Simulation summary

Task: estimate the hybrid DFT (HSE06) result for Cs2C2O4 (space group Pbam).
Answer: calculated minimum direct energy gap 4.95 eV